Q: What does the Bethe-Salpeter equation (on r²SCAN's bands, from HSE06's gap) give for cubic K4TaSe4F (P-43m) (gap: HSE06)?
A: The photon energy of the first bright exciton (counted from HSE06's gap) is 2.01 eV.